Simulation summary

| Formula | Symmetry | Case | Functional | Remark | Result |
|---|---|---|---|---|---|
| copper | #225 | +1.5% (110) biaxial strain | DFT (PBE) | doubtful | smallest first-neighbour distance of copper 2.538 Å; out-of-plane strain normal to (110) -1.171 % |
| Si8C7Ge | #156 | - | DFT-LDA | doubtful: it includes the strain energy of another functional's geometry | E_form -0.11 eV per atom |
| W2Se3Te | - | sheet, +1.5% uniaxial strain in its plane, at right angles to a shortest lattice vector | DFT (PBEsol) | doubtful | CBM depth below vacuum 3.80 eV |
| ScBi2AlO6 | #146 | - | SevenNet-l3i5 (machine-learned potential) | - | B_0 108 GPa |
| Ca3PTaO7 | #107 | - | MACE-MPA-0 (machine-learned potential) | doubtful: it includes the strain energy of another functional's geometry | E_form -2.66 eV per atom |
| La2FeAlO6 | #148 | +1.5% (0001) biaxial strain | vdW-DF-cx | - | net magnetization 0.49 μB per atom |
| Si7C | P-43m | - | DFT (PBE) | - | density ρ 2.470 g/cm3; mean nearest-neighbour (NN) spacing 2.139 Å; a-axis lattice constant 5.195 Å; average distance from the C site to its 4 nearest neighbors 2.020 Å |
| distrontium cuprate | #71 | - | r2SCAN meta-GGA | - | density of states N(E) averaged over approximately E_F ± 0.2 eV 0.116 states/eV per atom |